Ca4CuIn in C2/c was studied in r2SCAN meta-GGA, where its field gradient Vzz (Cu) equals 2.81 ×10²¹ V/m², its field gradient's asymmetry (Cu) equals 0.01, its quadrupole coupling size (Cu) equals 15.0 MHz, its highest NQR line (Cu) equals 7.48 MHz, its field gradient Vzz (In) equals -7.40 ×10²¹ V/m² and its field gradient's asymmetry (In) equals 0.64.
V2Rh5Ge in Pbam was studied in r2SCAN meta-GGA, where its field gradient Vzz (V) equals 0.34 ×10²¹ V/m², its field gradient's asymmetry (V) equals 0.93, its quadrupole coupling size (V) equals 0.433 MHz, its highest NQR line (V) equals 0.084 MHz, its field gradient Vzz (Ge) equals 6.91 ×10²¹ V/m² and its field gradient's asymmetry (Ge) equals 0.28.